First-principles data

Task: estimate the r2SCAN result for MnAu₃ [Pmmn, orthorhombic].
Answer: magnetic moment 1.11 μ_B/atom